[B2GP-PLYP-D3(BJ)//ωB97X-D3(BJ)] the gas-phase dissociative ionization e⁻ + W(tBu)F5 → W(tBu)F4 + F⁺ + 2 e⁻ (remark: not checked against measurements): thermochemical threshold energy at 0 K = 21.61 eV
[CCSD(T)//ωB97X-D3(BJ)] gas-phase electron-impact dissociative ionization e + SiHFBr2 → SiHBr2⁺ + F + 2e (remark: not checked against measurements): thermochemical threshold energy at 0 K = 14.16 eV
[ωB97M-V//ωB97X-D3(BJ)] gas-phase dissociative ionization e⁻ + iPr-amd → CH3CHNC(CH3)NCH(CH3)2 + CH3⁺ + 2 e⁻, parent molecule: the neutral radical of the N,N'-diisopropylacetamidinato ligand (remark: not checked against measurements): thermochemical threshold energy at 0 K = 10.80 eV
[ωB97M-V//ωB97X-D3(BJ)] neutral loss of NH2 on electron ionization of gaseous MgBr(NH2) (products: MgBr⁺ + NH2 + 2 e⁻) (remark: not checked against measurements): thermochemical threshold energy at 0 K = 11.12 eV
[ωB97M-V//ωB97X-D3(BJ)] gas-phase DEA channel OAc + e⁻ → CO2⁻ + CH3, parent molecule: the neutral radical of the acetato ligand (remark: not checked against measurements): thermochemical threshold energy at 0 K = -0.09 eV
[B2GP-PLYP-D3(BJ)//ωB97X-D3(BJ)] gas-phase DEA channel Ru(PF3)4 + e⁻ → Ru(PF3)3⁻ + PF3 (remark: not checked against measurements): thermochemical threshold energy at 0 K = -0.63 eV
[ωB97M-V//ωB97X-D3(BJ)] breakup of a free Zn(O2CH) molecule into atomic zinc and O2CH⁻ on electron capture (remark: not checked against measurements): thermochemical threshold energy at 0 K = -1.33 eV
[CCSD(T)//ωB97X-D3(BJ)] gas-phase ion-pair formation e⁻ + SiF2(NMe2) → SiF(NMe2)⁺ + F⁻ + e⁻ (remark: not checked against measurements): thermochemical threshold energy at 0 K = 10.01 eV
[PBE0-D3(BJ)//ωB97X-D3(BJ)] gas-phase electron-impact dissociative ionization e + RuH(CO) → Ru(CO)⁺ + H + 2e (remark: not checked against measurements): thermochemical threshold energy at 0 K = 10.30 eV
[r²SCAN-D4//ωB97X-D3(BJ)] gas-phase DEA channel GeF(NH2)2 + e⁻ → GeF(NH2)⁻ + NH2 (remark: not checked against measurements): thermochemical threshold energy at 0 K = 1.18 eV
[B2GP-PLYP-D3(BJ)//ωB97X-D3(BJ)] gas-phase dissociative electron attachment e⁻ + GeMe3(StBu) → GeMe2(StBu)⁻ + CH3 (remark: not checked against measurements): thermochemical threshold energy at 0 K = 1.49 eV
[B2GP-PLYP-D3(BJ)//ωB97X-D3(BJ)] the gas-phase dissociative ionization e⁻ + Ir(SiH3)(CO) → Ir(CO)⁺ + SiH3 + 2 e⁻ (remark: not checked against measurements; includes a large, rough spin-orbit shift): thermochemical threshold energy at 0 K = 11.78 eV
[ωB97M-V//ωB97X-D3(BJ)] the gas-phase ion-pair formation e⁻ + RhBr2 → RhBr⁺ + Br⁻ + e⁻ (remark: not checked against measurements): thermochemical threshold energy at 0 K = 7.93 eV
[r²SCAN-D4//ωB97X-D3(BJ)] the gas-phase dissociative ionization e⁻ + Mn(OH)2 → Mn(OH)⁺ + OH + 2 e⁻ (remark: not checked against measurements): thermochemical threshold energy at 0 K = 11.83 eV
[PBE0-D3(BJ)//ωB97X-D3(BJ)] the gas-phase ion-pair formation e⁻ + SbCl3(OH2) → SbCl2(OH2)⁺ + Cl⁻ + e⁻ (remark: not checked against measurements): thermochemical threshold energy at 0 K = 7.06 eV
[CCSD(T)//ωB97X-D3(BJ)] reaction RuH2Cl2(g) + e⁻ → RuHCl2⁺(g) + H⁻(g) + e⁻ (remark: not checked against measurements): thermochemical threshold energy at 0 K = 11.45 eV
[r²SCAN-D4//ωB97X-D3(BJ)] gas-phase dissociative electron attachment e⁻ + SbH2(vinyl) → SbH(vinyl) + H⁻ (remark: not checked against measurements): thermochemical threshold energy at 0 K = 1.93 eV
[r²SCAN-D4//ωB97X-D3(BJ)] gas-phase dissociative ionization e⁻ + Ru(dmbd)(CO)2 → Ru(CO)2⁺ + dmbd + 2 e⁻, dmbd: 2,3-dimethylbutadiene (remark: not checked against measurements): thermochemical threshold energy at 0 K = 10.45 eV
[B2GP-PLYP-D3(BJ)//ωB97X-D3(BJ)] the gas-phase ion-pair formation e⁻ + CdF2 → CdF⁺ + F⁻ + e⁻ (remark: not checked against measurements): thermochemical threshold energy at 0 K = 10.08 eV
[r²SCAN-D4//ωB97X-D3(BJ)] PdCl(g) + e⁻ → Pd(g) + Cl⁻(g) (remark: not checked against measurements): thermochemical threshold energy at 0 K = -0.34 eV
[PBE0-D3(BJ)//ωB97X-D3(BJ)] free-electron attachment to gas-phase Sb(SiH3) producing the atomic antimony anion and neutral SiH3 (remark: not checked against measurements): thermochemical threshold energy at 0 K = 1.18 eV
[B2GP-PLYP-D3(BJ)//ωB97X-D3(BJ)] gas-phase negative ion formation via e⁻ + CF2BrI → CFBrI + F⁻ (remark: not checked against measurements): thermochemical threshold energy at 0 K = 1.32 eV
[r²SCAN-D4//ωB97X-D3(BJ)] the gas-phase dissociative electron attachment e⁻ + AlBr3(thf) → AlBr2(thf) + Br⁻, thf: tetrahydrofuran (remark: not checked against measurements): thermochemical threshold energy at 0 K = 1.18 eV
[r²SCAN-D4//ωB97X-D3(BJ)] appearance of C⁺ from gas-phase CS under electron impact (co-products: S + 2 e⁻) (remark: not checked against measurements): thermochemical threshold energy at 0 K = 18.89 eV
[CCSD(T)//ωB97X-D3(BJ)] gas-phase dissociative ionization e⁻ + SeCl(NMe2) → SeCl⁺ + NMe2 + 2 e⁻ (remark: not checked against measurements): thermochemical threshold energy at 0 K = 11.73 eV
[ωB97M-V//ωB97X-D3(BJ)] gas-phase dissociative ionization e⁻ + SiH3CH2SiH2Me → SiH3CH2SiHCH3 + H⁺ + 2 e⁻, parent molecule: 1,3-disilabutane (remark: not checked against measurements): thermochemical threshold energy at 0 K = 17.43 eV
[CCSD(T)//ωB97X-D3(BJ)] gas-phase negative ion formation via e⁻ + CoCl2(OH) → CoCl(OH) + Cl⁻ (remark: not checked against measurements): thermochemical threshold energy at 0 K = -1.47 eV
[r²SCAN-D4//ωB97X-D3(BJ)] gas-phase dissociative ionization e⁻ + InF3(NHMe2) → InF2(NHMe2)⁺ + F + 2 e⁻ (remark: not checked against measurements): thermochemical threshold energy at 0 K = 12.06 eV
[r²SCAN-D4//ωB97X-D3(BJ)] the gas-phase dissociative electron attachment e⁻ + AlI3 → AlI2⁻ + I (remark: not checked against measurements): thermochemical threshold energy at 0 K = 0.84 eV
[r²SCAN-D4//ωB97X-D3(BJ)] gas-phase ion-pair formation e⁻ + GaMe(PH3) → Ga(PH3)⁺ + CH3⁻ + e⁻ (remark: not checked against measurements): thermochemical threshold energy at 0 K = 7.97 eV
[r²SCAN-D4//ωB97X-D3(BJ)] gas-phase dissociative ionization e⁻ + ZnMe2(py) → ZnMe(py) + CH3⁺ + 2 e⁻, py: pyridine (remark: not checked against measurements): thermochemical threshold energy at 0 K = 12.85 eV
[ωB97M-V//ωB97X-D3(BJ)] gas-phase dissociative ionization e⁻ + Ni(OMe) → Ni + OCH3⁺ (rearranged) + 2 e⁻ (remark: not checked against measurements; the double hybrid and the other functionals disagree): thermochemical threshold energy at 0 K = 9.95 eV